Computed values

When Ca2Zn3TeS4 [I-4m2] is calculated with HSE, the magnetic moment is 0.00 μB/atom.
When the (001) surface plane of Mn₂Al [I4/mmm, tetragonal] is calculated with r²SCAN, the surface energy is 1.93 J/m2.
We ran Boltzmann equation in r2SCAN on Na₂Sr₂Si₅O₁₃ [P1̄, triclinic] (temperature: 300) and found that its mean lattice thermal conductivity in r2SCAN at 300 K is 1.59 W/(m K), its lattice thermal conductivity in its worst direction at 300 K by the Boltzmann equation in r2SCAN is 1.12 W/(m K), its ratio of the best direction's lattice thermal conductivity to the worst's at 300 K by the Boltzmann equation in r2SCAN is 1.80, its mean width of the phonons, as a share of their frequency, at 300 K by the Boltzmann equation in r2SCAN is 4.00 % and its share of the lattice thermal conductivity that is tunnelling between modes at 300 K by the Boltzmann equation in r2SCAN is 41.00 %.
We ran r2SCAN+rVV10 on the (010) surface plane of Ag₃SbSe₄ [Pmn2₁, orthorhombic] and found that its surface energy is 0.25 J/m2.